Within r²SCAN+rVV10, the reaction Si-O + NH3 → Si-NH2 + H-O of one molecule with one Si-O bond in BPSG with an atomic ratio B:P:Si = 3:2:14 (modeled as Si₂₈B₆P₄O₇₅) (at one 1.63 Å bond picked for a low transition state, with the attacked Si bonded to 4 O, and the leaving O to 1 P and 1 Si at an angle of 151° to the bond, with the molecule beside it, before it reacts) (remark: the glass is a bond-switching model) is found to have a distance from the attacked Si to the leaving O of 1.78 Å, a distance from the attacked Si to the molecule's N of 1.93 Å, a distance from the molecule's N to the transferred H of 1.04 Å and a distance from the leaving O to the transferred H of 2.46 Å.
The reaction Si-O + HF → Si-F + H-O of one molecule with one Si-O bond in compacted SiO₂ glass (pre-reaction complex at one 1.65 Å bond chosen for a low-energy transition state, attacked Si bonded to 4 O, leaving O bonded to 2 Si, Si–O–Si angle 124°) was studied in r²SCAN+rVV10 (remark: the glass is a bond-switching model), where its distance from the attacked Si to the leaving O equals 1.68 Å, its distance from the attacked Si to the molecule's F equals 1.95 Å, its distance from the molecule's F to the transferred H equals 1.02 Å and its distance from the leaving O to the transferred H equals 3.04 Å.
Within r²SCAN+rVV10, the reaction Si-O + H2S → Si-SH + H-O of one molecule with one Si-O bond in organosilicate glass (SiCOH) with two methyl groups to three Si (modelled as Si27C18O45H54) (at one 1.62 Å bond picked as typical, with the attacked Si bonded to 3 O and 1 C, and the leaving O to 2 Si at an angle of 150° to the bond, in the product) (remark: the glass is a bond-switching model) is found to have a distance from the attacked Si to the leaving O of 3.65 Å, a distance from the attacked Si to the molecule's S of 2.14 Å, a distance from the molecule's S to the transferred H of 2.52 Å and a distance from the leaving O to the transferred H of 0.97 Å.
The reaction Si-O + NH3 → Si-NH2 + H-O of one molecule with one Si-O bond in non-crystalline SiOₓ of composition x = 1.75 (Si₄₀O₇₀ cell) (at one 1.63 Å bond picked for a low product, with the attacked Si bonded to 4 O, and the leaving O to 2 Si at an angle of 139° to the bond, in the product) was studied in r²SCAN+rVV10 (remark: the glass is a bond-switching model), where its distance from the attacked Si to the leaving O equals 3.45 Å, its distance from the attacked Si to the molecule's N equals 1.71 Å, its distance from the molecule's N to the transferred H equals 1.75 Å and its distance from the leaving O to the transferred H equals 1.00 Å.
Within r²SCAN+rVV10, the reaction Si-O + H2 → Si-H + H-O of one molecule with one Si-O bond in organosilicate glass (SiCOH) with 25% of its bridges as Si-CH₂-Si (Si₃₂C₁₆O₄₈H₃₂ model) (one 1.63 Å bond in a 138° Si–O–Si bridge, selected for low TS energy, attack at the Si center bearing 3 O and 1 C, leaving O shared by 2 Si, evaluated with the still intact molecule next to the bond) (remark: the glass is a bond-switching model) is found to have a distance from the attacked Si to the leaving O of 1.63 Å, a distance from the attacked Si to the molecule's attacking H of 4.33 Å, a distance from the molecule's attacking H to the transferred H of 0.75 Å and a distance from the leaving O to the transferred H of 3.21 Å.
Within r²SCAN+rVV10, the reaction Si-O + HF → Si-F + H-O of one molecule with one Si-O bond in fluorosilicate glass (SiOF) with 7 atomic percent fluorine (model composition Si₃₆F₈O₆₈) (after reaction at a typical 1.63 Å bond between the Si under attack (4 O neighbors) and the leaving O (2 Si neighbors, bond angle 130°)) (remark: the glass is a bond-switching model) is found to have a distance from the attacked Si to the leaving O of 2.89 Å, a distance from the attacked Si to the molecule's F of 1.59 Å, a distance from the molecule's F to the transferred H of 2.66 Å and a distance from the leaving O to the transferred H of 0.97 Å.
Within r²SCAN+rVV10, the reaction Si-O + HCl → Si-Cl + H-O of one molecule with one Si-O bond in non-crystalline Si₂N₂O (one 1.63 Å bond in a 122° Si–O–Si bridge, selected for low TS energy, attack at the Si center bearing 3 O and 1 N, leaving O shared by 2 Si, evaluated with the still intact molecule next to the bond) (remark: a learned potential made the glass) is found to have a distance from the attacked Si to the leaving O of 1.63 Å, a distance from the attacked Si to the molecule's Cl of 3.28 Å, a distance from the molecule's Cl to the transferred H of 1.32 Å and a distance from the leaving O to the transferred H of 3.49 Å.
Within r²SCAN+rVV10, the reaction Si-OH + HCl → Si-Cl + H2O of one molecule with one Si-OH bond in SiO₂ glass with six Si atoms per OH group (represented by Si₃₆O₇₅H₆) (at one 1.62 Å bond picked as typical, with the attacked Si bonded to 4 O, and the leaving O to 1 H and 1 Si at an angle of 115° to the bond, at the transition state) (remark: the glass is a bond-switching model; leaves out any barrier to the bond's final parting) is found to have a distance from the attacked Si to the leaving O of 1.76 Å, a distance from the attacked Si to the molecule's Cl of 2.44 Å, a distance from the molecule's Cl to the transferred H of 1.90 Å and a distance from the leaving O to the transferred H of 1.01 Å.